## Ge5Se6 in C2/m, no. 12, S_Se center (site 1 of 2), 16.7% S
rVV10 results
density of states within about 0.4 eV of the Fermi level: 0.404 states/eV per atom

## Mg2MnPd3 in P-3m1, neutral Mg-on-Mn antisite, 36-atom cell
PBEsol+DMFT results
remark: not the ground state
largest lasting moment of a d shell in the paramagnet: 3.809 μB
largest instantaneous moment of a d shell: 3.885 μB

## Ca2MnSbO6 in P21/m, Zn substituting for Mn, 1 in 4
r²SCAN+rVV10 results
remark: not the ground state; doubtful: it includes the strain energy of another functional's geometry
substitution energy: 1.75 eV

## Sr2AlO3H in I4mm, no. 107, neutral Va_H center, 35-atom cell
r2SCAN results
net spin moment of the cell: 1 μB
largest spin moment on one atom: 0.040 μB

## In2Al6AsSb7 in P3m1, neutral Sb-on-In antisite (next to 3 As and 1 Sb), 48-atom cell, from the pure elements
HSE06 results
remark: doubtful: it includes the strain energy of another functional's geometry
formation energy: 1.84 eV

## FePd2Ni5 in I4/mmm
HSE06 results
remark: doubtful: it includes the strain energy of another functional's geometry
formation energy: -0.15 eV per atom

## Cs2CaH4 in I4/mmm, neutral Ca interstitial, 35-atom cell, from the pure elements
HSE06 results
remark: doubtful: it includes the strain energy of another functional's geometry
formation energy: 3.08 eV

## Li3Ba2TaN4 (001) surface in C2/c, no. 15, 9.6 Å film
PBEsol results
surface energy: 0.85 J/m²